DFT results

Within revPBE, C2PbSiY6 (No. 123) (remark: doubtful: it includes the strain energy of another functional's geometry) is found to have a ΔHf of -0.54 eV per atom.